Formula & Space group & Method & Result \\
\hline
NaNb2O4(AsO4) & P21/c & r2SCAN shifted to the HSE06 gap & index of refraction at 589 nm for light polarized 6° from the c-axis 1.99; refractive index along the b axis at 589 nm 2.05; refractive index at 589 nm nearly normal to the bc plane 2.06 \\
BaYCoMnO$_5$ & Cm, no. 8 & r2SCAN+U & Mn quadrupolar coupling constant C$_Q$ (absolute value) 17.2 MHz; highest ν$_{NQR}$(Mn) 5.16 MHz \\
Pm$_2$(CN$_2$)S$_2$ & C2/m, no. 12 & r2SCAN & avg. Bader charge (Pm) 2.06 e; avg. Bader charge (C) 1.78 e; avg. Bader charge (N) -1.65 e; avg. Bader charge (S) -1.30 e \\
Ba2Ca3Al5Sn & P-6m2 & r2SCAN & DOS at E$_F$ with SOC 0.26 per eV per atom \\